{"formula": "rhombohedral B2NaO6Ta", "sg": "R-3", "xc": "r²SCAN shifted to the HSE06 gap", "static refractive index n(0)": 1.80, "high-frequency dielectric constant": 3.24, "index of refraction at 589 nm": 1.83, "birefringence Δn at long wavelengths": 0.114, "double refraction for 589 nm light": 0.121, "Abbe coefficient": 39}
{"formula": "Ba3Cu2PuO9", "sg": "C2/m", "xc": "r²SCAN shifted to the HSE06 gap", "static refractive index n(0)": 2.89, "high-frequency dielectric constant": 8.34, "index of refraction at 589 nm": 3.65, "birefringence Δn at long wavelengths": 0.292, "double refraction for 589 nm light": 1.477, "threshold energy for direct absorption of 1 per micrometer [eV]": 1.91}
{"formula": "monoclinic samarium dysprosium erbium nitride (SmDy2ErN4)", "sg": "P2/m", "xc": "r²SCAN shifted to the HSE06 gap", "static refractive index n(0)": 3.20, "high-frequency dielectric constant": 10.3, "index of refraction at 589 nm": 2.87, "birefringence Δn at long wavelengths": 0.010, "double refraction for 589 nm light": 0.012, "threshold energy for direct absorption of 1 per micrometer [eV]": 1.00}
{"formula": "KCdMnBr5", "sg": "C2/c", "xc": "r²SCAN+U+rVV10 shifted to the HSE06 gap", "static refractive index n(0)": 1.83, "high-frequency dielectric constant": 3.36, "index of refraction at 589 nm": 1.88, "birefringence Δn at long wavelengths": 0.040, "double refraction for 589 nm light": 0.046, "Abbe coefficient": 24}
{"formula": "triclinic potassium mercury ruthenium bromide (KHg2RuBr8)", "sg": "P-1", "xc": "r²SCAN+rVV10 shifted to the HSE06 gap", "static refractive index n(0)": 2.17, "high-frequency dielectric constant": 4.72, "index of refraction at 589 nm": 2.27, "birefringence Δn at long wavelengths": 0.178, "double refraction for 589 nm light": 0.360, "threshold energy for direct absorption of 1 per micrometer [eV]": 1.86}
{"formula": "AgHg2O2(NO3)", "sg": "Pnma", "xc": "r²SCAN+rVV10 shifted to the HSE06 gap", "static refractive index n(0)": 2.14, "high-frequency dielectric constant": 4.57, "index of refraction at 589 nm": 2.28, "birefringence Δn at long wavelengths": 0.235, "double refraction for 589 nm light": 0.195, "threshold energy for direct absorption of 1 per micrometer [eV]": 2.24}
{"formula": "tetragonal cesium vanadium chloride (Cs2VCl4)", "sg": "I4/mmm", "xc": "r²SCAN+U+rVV10 shifted to the HSE06 gap", "static refractive index n(0)": 1.70, "high-frequency dielectric constant": 2.89, "index of refraction at 589 nm": 1.72, "birefringence Δn at long wavelengths": 0.005, "double refraction for 589 nm light": 0.005, "Abbe coefficient": 45}
{"formula": "NpBr2Cl2", "sg": "Cmmm", "xc": "r²SCAN+rVV10 shifted to the HSE06 gap", "static refractive index n(0)": 1.95, "high-frequency dielectric constant": 3.79, "index of refraction at 589 nm": 2.03, "birefringence Δn at long wavelengths": 0.326, "double refraction for 589 nm light": 0.391, "threshold energy for direct absorption of 1 per micrometer [eV]": 2.93}
{"formula": "monoclinic KC6OF5·2H2O", "sg": "C2/c", "xc": "r²SCAN+rVV10 shifted to the HSE06 gap", "static refractive index n(0)": 1.61, "high-frequency dielectric constant": 2.59, "index of refraction at 589 nm": 1.64, "birefringence Δn at long wavelengths": 0.300, "double refraction for 589 nm light": 0.335, "Abbe coefficient": 28}
{"formula": "monoclinic AgCrO8S2", "sg": "C2/m", "xc": "r²SCAN+U shifted to the HSE06 gap", "static refractive index n(0)": 1.75, "high-frequency dielectric constant": 3.08, "index of refraction at 589 nm": 1.78, "birefringence Δn at long wavelengths": 0.035, "double refraction for 589 nm light": 0.044, "Abbe coefficient": 35}
{"formula": "Tl3MnIn3Br8", "sg": "R-3m", "xc": "r²SCAN+U+rVV10 shifted to the HSE06 gap", "static refractive index n(0)": 2.17, "high-frequency dielectric constant": 4.70, "index of refraction at 589 nm": 2.33, "birefringence Δn at long wavelengths": 0.006, "double refraction for 589 nm light": 0.010, "threshold energy for direct absorption of 1 per micrometer [eV]": 2.47}
{"formula": "orthorhombic rubidium uranium oxide (RbU2O6)", "sg": "Imma", "xc": "r²SCAN+U shifted to the HSE06 gap", "static refractive index n(0)": 1.94, "high-frequency dielectric constant": 3.76, "index of refraction at 589 nm": 2.00, "birefringence Δn at long wavelengths": 0.015, "double refraction for 589 nm light": 0.011, "Abbe coefficient": 21}
{"formula": "CrVO4-type ferric phosphate", "xc": "r²SCAN+U shifted to the HSE06 gap", "static refractive index n(0)": 1.91, "high-frequency dielectric constant": 3.63, "index of refraction at 589 nm": 1.98, "birefringence Δn at long wavelengths": 0.155, "double refraction for 589 nm light": 0.194, "Abbe coefficient": 16, "expt.": "FePO4 (heterosite, Pnma): refractive index = 1.89 (at 589 nm, middle principal value, natural mineral, may contain Mn)"}
{"formula": "tetragonal C4H6FN3Zn", "sg": "I-42d", "xc": "r²SCAN+rVV10 shifted to the HSE06 gap", "static refractive index n(0)": 1.64, "high-frequency dielectric constant": 2.69, "index of refraction at 589 nm": 1.66, "birefringence Δn at long wavelengths": 0.017, "double refraction for 589 nm light": 0.017, "Abbe coefficient": 47}
{"formula": "monoclinic CuF8Sb2", "sg": "C2/m", "xc": "r²SCAN+rVV10 shifted to the HSE06 gap", "static refractive index n(0)": 1.67, "high-frequency dielectric constant": 2.78, "index of refraction at 589 nm": 1.70, "birefringence Δn at long wavelengths": 0.145, "double refraction for 589 nm light": 0.178, "Abbe coefficient": 23}
{"formula": "K3YbV2O8", "sg": "P-3m1", "xc": "r²SCAN shifted to the HSE06 gap", "static refractive index n(0)": 1.71, "high-frequency dielectric constant": 2.93, "index of refraction at 589 nm": 1.73, "birefringence Δn at long wavelengths": 0.049, "double refraction for 589 nm light": 0.049, "Abbe coefficient": 53}
{"formula": "trigonal thallium calcium mercury fluoride (Tl3Ca2HgF9)", "sg": "P-3m1", "xc": "r²SCAN shifted to the HSE06 gap", "static refractive index n(0)": 1.71, "high-frequency dielectric constant": 2.92, "index of refraction at 589 nm": 1.74, "birefringence Δn at long wavelengths": 0.003, "double refraction for 589 nm light": 0.003, "Abbe coefficient": 37}
{"formula": "tetragonal ordered Cs0.75Rb0.25F", "sg": "I4/mmm", "xc": "r²SCAN shifted to the HSE06 gap", "static refractive index n(0)": 1.50, "high-frequency dielectric constant": 2.25, "index of refraction at 589 nm": 1.51, "birefringence Δn at long wavelengths": 0.000, "double refraction for 589 nm light": 0.001, "Abbe coefficient": 78}
{"formula": "monoclinic C6N4O", "sg": "P21/c", "xc": "r²SCAN+rVV10 shifted to the HSE06 gap", "static refractive index n(0)": 1.70, "high-frequency dielectric constant": 2.88, "index of refraction at 589 nm": 1.73, "birefringence Δn at long wavelengths": 0.116, "double refraction for 589 nm light": 0.124, "Abbe coefficient": 36}
{"formula": "Rb2AgLuF6", "sg": "I4/m", "xc": "r²SCAN shifted to the HSE06 gap", "static refractive index n(0)": 1.50, "high-frequency dielectric constant": 2.24, "index of refraction at 589 nm": 1.51, "birefringence Δn at long wavelengths": 0.003, "double refraction for 589 nm light": 0.003, "Abbe coefficient": 80}
{"formula": "trigonal potassium iron aluminum hydride (KFeAlH6)", "sg": "P312", "xc": "r²SCAN shifted to the HSE06 gap", "static refractive index n(0)": 1.85, "high-frequency dielectric constant": 3.43, "index of refraction at 589 nm": 1.90, "birefringence Δn at long wavelengths": 0.147, "double refraction for 589 nm light": 0.172, "Abbe coefficient": 25}
{"formula": "rhombohedral bismuth nickelate", "sg": "R3", "xc": "r²SCAN+U shifted to the HSE06 gap", "static refractive index n(0)": 2.54, "high-frequency dielectric constant": 6.46, "index of refraction at 589 nm": 3.93, "birefringence Δn at long wavelengths": 0.092, "double refraction for 589 nm light": 1.011, "threshold energy for direct absorption of 1 per micrometer [eV]": 1.93}
{"formula": "triclinic C4H11AuBIN2", "sg": "P-1", "xc": "r²SCAN+rVV10 shifted to the HSE06 gap", "static refractive index n(0)": 1.89, "high-frequency dielectric constant": 3.57, "index of refraction at 589 nm": 2.04, "birefringence Δn at long wavelengths": 0.142, "double refraction for 589 nm light": 0.398, "threshold energy for direct absorption of 1 per micrometer [eV]": 2.61}
{"formula": "orthorhombic lead lutetium sulfide (PbLu2S4)", "sg": "Pnma", "xc": "r²SCAN shifted to the HSE06 gap with spin–orbit coupling", "static refractive index n(0)": 2.70, "high-frequency dielectric constant": 7.31, "index of refraction at 589 nm": 2.93, "birefringence Δn at long wavelengths": 0.013, "double refraction for 589 nm light": 0.006, "threshold energy for direct absorption of 1 per micrometer [eV]": 2.94}
{"formula": "triclinic CuU2Si2O10(OH)2·6H2O", "sg": "P-1", "xc": "r²SCAN shifted to the HSE06 gap", "static refractive index n(0)": 1.65, "high-frequency dielectric constant": 2.74, "index of refraction at 589 nm": 1.68, "birefringence Δn at long wavelengths": 0.077, "double refraction for 589 nm light": 0.069, "Abbe coefficient": 41}
{"formula": "monoclinic O5PuSb", "sg": "C2/c", "xc": "r²SCAN shifted to the HSE06 gap", "static refractive index n(0)": 2.07, "high-frequency dielectric constant": 4.30, "index of refraction at 589 nm": 2.14, "birefringence Δn at long wavelengths": 0.340, "double refraction for 589 nm light": 0.384, "Abbe coefficient": 21}
{"formula": "monoclinic thallium actinium iodide (TlAcI4)", "sg": "C2/m", "xc": "r²SCAN+rVV10 shifted to the HSE06 gap", "static refractive index n(0)": 2.07, "high-frequency dielectric constant": 4.27, "index of refraction at 589 nm": 2.16, "birefringence Δn at long wavelengths": 0.085, "double refraction for 589 nm light": 0.105, "Abbe coefficient": 16}
{"formula": "tetragonal Ca3CoO12Se4", "sg": "I41/a", "xc": "r²SCAN+U shifted to the HSE06 gap", "static refractive index n(0)": 1.74, "high-frequency dielectric constant": 3.03, "index of refraction at 589 nm": 1.77, "birefringence Δn at long wavelengths": 0.008, "double refraction for 589 nm light": 0.010, "Abbe coefficient": 39}
{"formula": "tetragonal calcium magnesium telluride (Ca3MgTe4)", "sg": "P4/mmm", "xc": "r²SCAN+rVV10 shifted to the HSE06 gap", "static refractive index n(0)": 2.52, "high-frequency dielectric constant": 6.33, "index of refraction at 589 nm": 2.73, "birefringence Δn at long wavelengths": 0.004, "double refraction for 589 nm light": 0.014, "threshold energy for direct absorption of 1 per micrometer [eV]": 2.64}
{"formula": "tetragonal BeCa2Ge2O7", "sg": "P-421m", "xc": "r²SCAN shifted to the HSE06 gap", "static refractive index n(0)": 1.73, "high-frequency dielectric constant": 3.01, "index of refraction at 589 nm": 1.75, "birefringence Δn at long wavelengths": 0.045, "double refraction for 589 nm light": 0.046, "Abbe coefficient": 53}
{"formula": "TbPS", "sg": "Pnma", "xc": "r²SCAN shifted to the HSE06 gap", "static refractive index n(0)": 3.21, "high-frequency dielectric constant": 10.3, "index of refraction at 589 nm": 3.59, "birefringence Δn at long wavelengths": 0.329, "double refraction for 589 nm light": 0.663, "threshold energy for direct absorption of 1 per micrometer [eV]": 1.51}
{"formula": "trigonal ordered Cs1.5Na0.5MoO4", "sg": "P-3m1", "xc": "r²SCAN shifted to the HSE06 gap", "static refractive index n(0)": 1.78, "high-frequency dielectric constant": 3.17, "index of refraction at 589 nm": 1.81, "birefringence Δn at long wavelengths": 0.027, "double refraction for 589 nm light": 0.028, "Abbe coefficient": 37}